Calculations on a neutral Al vacancy (site 2 of 6) in Ti3TaPt2Al6 (Imm2) (24-atom cell) with DFT-PBEsol (remark: doubtful: the average over energy may be far from the value at the Fermi level itself, and can even change the other way) yield an electronic density of states near the Fermi level (within about 0.4 eV) of 0.711 states/eV per atom.
With WC, we obtain for Fe2Al3Si (Fd-3m) an electronic density of states near the Fermi level (within about 0.4 eV) of 0.589 states/eV per atom.
With DFT-PBEsol, we obtain for KNa2NiO2 (#139) an electronic density of states near the Fermi level (within about 0.4 eV) of 0.453 states/eV per atom, a spin polarization ratio near the Fermi energy of -97.55 % and a maximum site-projected spin moment of 0.728 Bohr magnetons.
With DFT (r2SCAN), we obtain for Ba3Ga2 (#127) an electronic density of states near the Fermi level (within about 0.4 eV) of 1.122 states/eV per atom.
With vdW-DF2, we obtain for Zn_{Al} in TaRuCoAl (#216) (1/8 substitution) an electronic density of states near the Fermi level (within about 0.4 eV) of 0.580 states/eV per atom, a spin polarization ratio near the Fermi energy of 41.01 %, a total magnetization of the cell of 6.644 Bohr magnetons and a maximum site-projected spin moment of 0.750 Bohr magnetons.
With optB88-vdW, we obtain for BaMg8Al4 (#139) an electronic density of states near the Fermi level (within about 0.4 eV) of 0.361 states/eV per atom.
Calculations on Y_{Sc} (13-fold site) in Sc4HfRu (#123) (1/16 substitution) with DFT (r2SCAN) yield an electronic density of states near the Fermi level (within about 0.4 eV) of 0.969 states/eV per atom.
Calculations on Hf_{Sc} in Sc2RuBi (#123) (1/16 substitution) with DFT (r2SCAN) yield an electronic density of states near the Fermi level (within about 0.4 eV) of 0.390 states/eV per atom.
Calculations on Pt_{Pd} in La2Pd2In (#127) (1/12 substitution) with DFT (LDA) yield an electronic density of states near the Fermi level (within about 0.4 eV) of 0.672 states/eV per atom.
Calculations on Ti2ZrS3Se3 (#146) with LDA (VWN) yield an electronic density of states near the Fermi level (within about 0.4 eV) of 0.294 states/eV per atom.
Calculations on a neutral Mo-on-Pd antisite (5-fold site) in MoPd2Ge3 (Pmc21) (24-atom cell) with DFT (r2SCAN) yield an electronic density of states near the Fermi level (within about 0.4 eV) of 0.395 states/eV per atom.
With r2SCAN+SOC, we obtain for Pb_{Ca} in CaYSc2Se4 (#10) (1/4 substitution) an electronic density of states near the Fermi level (within about 0.4 eV) of 0.558 states/eV per atom.